When Nb2P4Si4TaW [I4mm, #107] is calculated with DFT-HSE06, the computed VBM–CBM gap is 0.00 eV.

We ran DFT-r2SCAN on a substitutional cadmium impurity at the gallium site (site 2 of 2) in ordered In0.4Ga0.6N [Imm2, #44] (on 1 of 9 sublattice sites) (remark: doubtful: the moment doesn't fit the electron count, so bands are partly filled on this k-mesh) and found that its net spin magnetic moment per cell is 0.741 μ_B and its maximum site-projected spin moment is 0.132 μ_B.

When a substitutional mercury impurity at the gallium site (site 6 of 6) in ordered In0.25Ga0.75P0.875As0.125 [R3m, #160] (on 1 of 18 sublattice sites) is calculated with DFT-PBEsol, the computed maximum bandgap in the neighbourhood of the Fermi energy is 0.665 eV and the computed energy of the lowest unoccupied state relative to the highest occupied state is 0.000 eV.

When the (100) surface of Ga8Al3 [C2/m] (8.5 Å film) is calculated with TM (remark: doubtful: the cells may differ in a second way, such as a distortion that only some of them made, so their differences needn't come from the stated change), the N(E) within ~0.2 eV of EF is 0.336 states/eV per atom.